{"formula": "gas-phase reaction AlH2(acac) → AlH(acac) + H", "case": "acac: acetylacetonate", "xc": "PBE0-D3(BJ)", "remark": "not checked against measurements", "ΔH_rxn at 298 K [kJ/mol]": 330.2, "entropy of reaction at 298 K and 1 bar [J/(mol K)]": 109}
{"formula": "SiH3 on Br/Mo(110) at an Br precoverage of 3.6 atoms/nm²", "case": "1.12 nm² surface supercell", "xc": "rev-vdW-DF2", "remark": "this method missed its lab check on clean surfaces; an adsorbed state may be short-lived", "formation energy referenced to gas-phase SiH4 and H2 [eV]": -2.03, "change in adsorption energy relative to the clean surface (positive = weaker binding) [eV]": 0.08}
{"formula": "gas-phase reaction CoCp(CO) + SiH3OH → CoH(OSiH3)Cp(CO)", "case": "second reactant: a molecular model of a lone silanol, in its smallest model; surface modeled: silica", "xc": "ωB97M-V//ωB97X-D3(BJ)", "remark": "not checked against measurements", "heat of reaction ΔH at 298 K [kJ/mol]": 26.1, "reaction Gibbs energy Δ_rG at 100 °C and 1 bar [kJ/mol]": 96.9, "reaction Gibbs energy Δ_rG at 200 °C and 1 bar [kJ/mol]": 116.5, "reaction Gibbs energy Δ_rG at 300 °C and 1 bar [kJ/mol]": 136.0, "reaction Gibbs energy Δ_rG at 400 °C and 1 bar [kJ/mol]": 155.4}
{"formula": "NiAl", "sg": "Pm-3m", "case": "step edge parallel to [1-10] between (110) terraces, one-layer step without reconstruction, taken from a (4 4 -1) vicinal with 11.4 Å terraces, most stable PBEsol edge at the centre of the chemical potential window, lowest coordination at Al (CN 7), 0.5 more Al per period along the step than bulk and terraces account for, reported for the Al atom of CN 13, counting neighbours out to 2.98 Å", "xc": "DFT-PBEsol", "outward displacement from the bulk position normal to the vicinal surface [Å]": 0.08, "average bond length change relative to bulk [%]": 0.1}
{"formula": "amorphous gallium zinc oxide with an atomic Ga:Zn ratio of 1:5", "case": "O atom (bonded to 4 Zn; 3.80 Å from the defect) at interstitial H (charge +1; as a hydroxyl; nearest metals Zn at 2.3 Å, Zn at 2.4 Å, Zn at 2.5 Å, Zn at 2.7 Å and Zn at 2.7 Å)", "xc": "LAK on r²SCAN geometries", "remark": "such values missed their lab check; a learned potential made the glass; includes a lasting rearrangement of the glass", "oxygen-17 quadrupolar coupling C_Q [MHz]": 2.13}
{"formula": "pristine monoclinic HfO2(-111)", "case": "C atom (in C5HF6O2; bonded to 3 F and C; C-F 1.32 to 1.38 Å, C-C 1.53 Å) of reacted hexafluoroacetylacetone (enol) (split into C5HF6O2 (on Hf) and H (on O)), surface coverage 0.76 nm⁻²", "xc": "r²SCAN ΔSCF on r²SCAN+rVV10 geometries", "remark": "not checked against measurements; other products may be lower; less sure, as electrons probably drifted into a level that the hole pulls down", "C 1s core-level shift (CLS) referenced to C in gas-phase hfacH bound to 3 F and C with bond lengths to heavy atoms of 1.34, 1.34, 1.34 and 1.52 Å [eV]": -0.96, "final-state (screening) part of the C 1s shift (relative to C bonded to 3 F and C in gaseous Hhfac, 1.34, 1.34, 1.34 and 1.52 Å from its heavy neighbours) [eV]": -1.34}
{"formula": "otherwise H-covered Si(001)-2×1", "case": "reaction Cl* + H* → HCl(g) (recombinative desorption) at the two atoms of one dimer (Si-Cl and C-H), 2.36 nm² cell", "xc": "r²SCAN+rVV10", "d(Cl–H) at the TS (bond formed) [Å]": 1.49, "TS bond length of the C–H bond that is cleaved [Å]": 1.49, "TS bond length of the Si–Cl bond that is cleaved [Å]": 3.48, "ν_i(TS), lower bound [cm^-1]": 571}
{"formula": "fluorinated β-Ga2O3(010), θ(F) = 11.6 nm⁻²", "case": "ligand transfer F* + Ga(CH3)3 → CH3* + GaF(CH3)2, which hands CH3 to a top Ga atom (originally bonded to 3 F and 2 O), surface unit cell of 1.37 nm²", "xc": "ωB97M-V//r²SCAN+rVV10", "remark": "not checked against measurements; a ligand has nearly transferred in the adsorbed state; the surface is metastable, as it has a lower form", "binding energy of the reactant on the surface before reaction (negative if bound) [eV]": -1.28}
{"formula": "the reaction Zn(C2H5)F* → Zn(C2H5)* + F* on W(110)", "xc": "rev-vdW-DF2", "remark": "this method missed its lab check; no saddle, as the path falls straight to the products; the top lies below the separated reactants or products", "apparent activation energy along the proposed path, relative to the reactant in the gas phase [eV]": -2.10}
{"formula": "an isolated pair of neutral Co and Hg atoms", "case": "lowest electronic state found, head-on collision, by centre-of-mass energy", "xc": "scalar-relativistic r²SCAN", "remark": "not checked against measurements; r2SCAN's free Co atom has a configuration that isn't the lowest in CCSD(T)", "r_min at 1 eV [Å]": 2.036, "r_min at 3 eV [Å]": 1.885, "r_min at 10 eV [Å]": 1.657, "r_min at 30 eV [Å]": 1.411, "r_min at 100 eV [Å]": 1.127}
{"formula": "Ag", "sg": "Fm-3m", "case": "freestanding nanowire (growth direction [110], diameter 0.48 nm), periodic cell containing 3 atoms", "xc": "PBEsol on rescaled r²SCAN geometries", "remark": "this method missed its lab check on elements' work functions", "work function [eV]": 4.57}
{"formula": "InGaZnO4", "sg": "P2/m", "case": "complex formed by Ga on the Zn site and a Zn vacancy (GaZn–VZn), Ga and Zn ordered in rows, charge 0, spin 1/2, about Cs symmetry, nucleus: Ga with 5 O at 1.88 to 2.05 Å, part of the defect, 4.85 Å from the atom with the most spin", "xc": "DD-PBE0 on HSE06 geometries", "remark": "this charge is never the stable one", "nuclear quadrupole coupling constant (NQCC) of gallium-69 [MHz]": -9.80, "N↑ − N↓ in the atom's Voronoi cell [electrons]": 0.000}
{"formula": "Ni(iPr-dad) adsorbed on Ni-terminated δ-Ni2Si(100) (axes b < a < c)", "case": "iPr-dad: 1,4-diisopropyl-1,4-diazabutadiene", "xc": "optB88-vdW//rev-vdW-DF2", "remark": "the same calculation in rev-vdW-DF2 missed its lab check", "ΔE_form (ref. Ni(s), CH4(g), NH3(g), H2(g)) [eV]": 5.50}
{"formula": "gaseous CoCl2(AsH3)", "case": "name: (arsine)dichlorocobalt", "xc": "ωB97M-V//ωB97X-D3(BJ)", "Co(3d) character of the hole left by vertical ionisation [%]": 81, "Cl(3p) character of the hole left by vertical ionisation [%]": 15, "RMS radius of the orbital vacated by vertical ionization [Å]": 1.2}
{"formula": "surface reaction SiH4_ads → SiH3_ads + H_ads on Rh(111) with 7.0 × 10¹⁴ cm⁻² of preadsorbed Cl", "case": "1.01 nm² surface supercell", "xc": "r²SCAN+rVV10//rev-vdW-DF2", "remark": "the same calculation in rev-vdW-DF2 missed its lab check on clean surfaces' barriers; an adsorbed state may be short-lived; the slab's lower magnetic state isn't used", "transition-state energy relative to the separately adsorbed products [eV]": 0.25}
{"formula": "gaseous SiH3(NH2)", "xc": "PBE0-D3(BJ)", "coordination bond length Si-H, central atom to ligand [Å]": 1.485, "coordination bond length Si-N, central atom to ligand [Å]": 1.721, "intrinsic atomic orbital partial charge on the central silicon [e]": 0.81, "central-atom Si charge from Bader charge analysis [e]": 2.83}
{"formula": "polar orthorhombic (Pca21) ZrO2 with Y on 6.25% of the cation sites and compensating vacancies on 1.56% of the O sites", "case": "stress-free, one quasi-random Zr30Y2O63 cell, uniform polarization reversal with oxygen crossing the cation planes, through Pbcm", "xc": "r²SCAN+rVV10", "volume per cation site at the transition state [Å3]": 33.46, "theoretical E_g (at the transition state) [eV]": 3.6}
{"formula": "GaBr2⁺ formation from gas-phase GaBr2I (e⁻ + GaBr2I → GaBr2⁺ + I + 2e⁻)", "xc": "B2GP-PLYP-D3(BJ)//ωB97X-D3(BJ)", "remark": "not checked against measurements", "thermochemical threshold at 0 K [eV]": 10.66}
{"formula": "O vacancy in Ti3AlC(001)/m-HfO2(001)/Ti3AlC(001)", "case": "distance to the outermost electrode plane 8.7 Å, interface 1, in HfO2 (monoclinic), coordination 3 Hf, sheet density 7.5×10¹³ cm⁻²", "xc": "LAK", "remark": "one site in one model; far spins add noise; not checked against measurements", "E_f at the electrode's E_F (O2 molecule reference) [eV]": 6.78, "oxygen scavenging energy of this site, with the O ending as an interstitial in the electrode interior (negative = favorable) [eV]": 2.94, "scavenging energy for moving this site's O into an existing C vacancy in the electrode (negative = favourable) [eV]": 1.62, "relocation energy of oxygen from this site to the nearest interface (negative if favorable) [eV]": 1.23}
{"formula": "gas-phase oxidative addition of SiH2Cl2 to RhCl(PF3)2 to form Rh(SiH2Cl)Cl2(PF3)2", "xc": "ωB97X-D3(BJ)", "remark": "a species has a lower, rearranged form", "ΔS_rxn at 298 K and 1 bar [J/(mol K)]": -181.6, "zero-point vibrational energy contribution to the heat of reaction [kJ/mol]": 4.3}
{"formula": "Si3H8* dissociation to SiH3SiH2* + SiH3* on Mo3Si(110)-Si", "xc": "rev-vdW-DF2", "remark": "not checked against measurements; an adsorbate has partly split", "reaction energy with each species adsorbed separately [eV]": -1.11}
{"formula": "Mo3Al", "sg": "Pm-3n", "case": "freestanding nanowire (growth direction [100], diameter 0.48 nm), periodic Al2Mo4 cell of 6 atoms, current parallel to the wire, at 300 K", "xc": "RPBE on rescaled r²SCAN geometries", "remark": "not checked against measurements", "ballistic conductance for a Fermi level shift of -0.2 eV [G₀]": 3.99, "ballistic conductance for a Fermi level shift of -0.1 eV [G₀]": 4.00, "ballistic conductance for a Fermi level shift of +0.1 eV [G₀]": 3.13, "ballistic conductance for a Fermi level shift of +0.2 eV [G₀]": 2.97}
{"formula": "reaction BH2(NH2)(g) + e⁻ → BH2(g) + NH2⁺(g) + 2e⁻", "xc": "CCSD(T)//ωB97X-D3(BJ)", "remark": "not checked against measurements", "thermochemical threshold at 0 K [eV]": 17.13}
{"formula": "perovskite SrTiO3 with 1 Hf for Ti in 4 formula units", "case": "(001) film at +2% biaxial strain, space group P1", "xc": "DD-PBE0 on r²SCAN+rVV10 geometries", "remark": "not checked against measurements; for one orientation of the dopants", "theoretical E_g [eV]": 4.3}
{"formula": "amorphous In-Ga-Zn oxide (In:Ga:Zn = 5:1:6)", "case": "Zn atom (bonded to 4 O at 1.91 to 1.99 Å) (the higher in coupling of 2 such), defect-free, quenched sample 2", "xc": "r²SCAN with semicore states", "remark": "such values missed their lab check; a learned potential made the glass", "⁶⁷Zn quadrupolar coupling constant C_Q [MHz]": -12.4}
{"formula": "the reaction H2* + Cl* → HCl* + H* on Si-terminated C54-TiSi2(111)", "xc": "r²SCAN+rVV10//rev-vdW-DF2", "remark": "not checked against measurements", "reaction energy with each species adsorbed separately [eV]": 0.55}
{"formula": "low quartz (SiO2)", "case": "F dopant on an O site (FO), total spin moment of 1 μB in the 0 charge state and 0 μB in the -1 charge state, with a metastable structure in the 0 charge state", "xc": "DD-r²SCAN", "remark": "one charge is never the lowest (negative U); it has rearranged away from the named sites", "acceptor ionization energy (0/-) [eV]": 6.62, "E_CBM - E(0/-) [eV]": 3.96}
{"formula": "adsorbed TaCl3 on Si-terminated TaSi2(10-12)", "xc": "optB88-vdW//rev-vdW-DF2", "remark": "the same calculation in rev-vdW-DF2 missed its lab check on binding energies; the surface itself rearranges", "harmonic Gibbs free energy of adsorption at 10 Pa and 200 °C [eV]": -2.78, "harmonic Gibbs free energy of adsorption at 10 Pa and 300 °C [eV]": -2.50, "harmonic Gibbs free energy of adsorption at 10 Pa and 400 °C [eV]": -2.23}
{"formula": "RhAl", "sg": "Pm-3m", "case": "free-standing 0.42 nm thick (110) film, 2 atomic layers, 300 K, current along [1-10]", "xc": "DFT-r2SCAN", "remark": "not checked against measurements", "width-normalized ballistic conductance [G₀/nm]": 5.61, "ballistic conductance per unit cross-sectional area [×10¹⁵ S/m²]": 1.03, "ballistic conductance per unit area normalised by its bulk value": 2.51, "conductivity normalised by its bulk value at the same constant τ": 1.94}
{"formula": "gas-phase reaction In(SiH3)3 → In(SiH3)2 + SiH3", "xc": "a collision-limit estimate on ωB97M-V//PBE0-D3(BJ)", "remark": "not checked against measurements", "log10 of an upper bound on the high-pressure rate constant in s⁻¹ at 200 °C": -10.0, "log10 of an upper bound on the high-pressure rate constant in s⁻¹ at 300 °C": -5.0, "log10 of an upper bound on the high-pressure rate constant in s⁻¹ at 400 °C": -1.5}
{"formula": "the gas-phase dissociation CBr3I⁻ → CBr2I + Br⁻", "xc": "ωB97M-V//ωB97X-D3(BJ)", "remark": "not checked against measurements", "energy of dissociation at 0 K [eV]": 0.78}
{"formula": "pair of neutral Cr and Rh atoms in vacuum", "case": "energetically lowest electronic state obtained", "xc": "scalar-relativistic r²SCAN", "ΔE from the lowest to the next-lowest electronic configuration found at R = 1.6 Å [eV]": 0.18, "ΔE from the lowest to the next-lowest electronic configuration found at R = 1.8 Å [eV]": 0.31, "ΔE from the lowest to the next-lowest electronic configuration found at R = 2 Å [eV]": 0.21}